Calculated properties

HSE gives Mn8Ca7SrO21 (space group P1) a theoretical bandgap energy of 0.0 eV.
r²SCAN gives AmSiBO5 (space group P3_1) a theoretical bandgap energy of 0.7 eV.
HSE predicts that YAsSe (space group I4/mmm) has a theoretical bandgap energy of 0.0 eV.
HSE gives ScYLaTe3 (space group P2_1/m) a theoretical bandgap energy of 0.0 eV.
HSE predicts that Fe5P6TeO24 (space group P1) has a theoretical bandgap energy of 0.6 eV.
HSE predicts that Pd4Ti2ZrSb4 (space group Pm) has a theoretical bandgap energy of 0.0 eV.
HSE gives Sb3O7 (space group Imma) a theoretical bandgap energy of 0.0 eV.
HSE gives TlAgAt2 (space group I4/mcm) a theoretical bandgap energy of 1.6 eV.
r²SCAN gives AlGaCu2Sr2O7 (space group Ima2) a theoretical bandgap energy of 1.4 eV.
HSE gives C3H5F6FeN4O3P (space group P-1) a theoretical bandgap energy of 3.2 eV.
HSE predicts that CaRb2Cl3F (space group Immm) has a theoretical bandgap energy of 6.6 eV.
r²SCAN+rVV10 gives Ga2GePo (space group I-42d) a theoretical bandgap energy of 0.0 eV.